DFT results

CHGNet 0.3.0+D3(BJ) (machine-learned potential) predicts that SSe₃SnZr (space group P3m1, No. 156) (+2% biaxial strain parallel to (0001)) has an energy relative to the unstrained cell of 2.997 meV/atom and a mean in-plane stress, positive in tension of 0.977 GPa.
PBE+D3(BJ) predicts that GaNaSSe (space group P-6m2, No. 187) has a volume of 25 Å³/atom.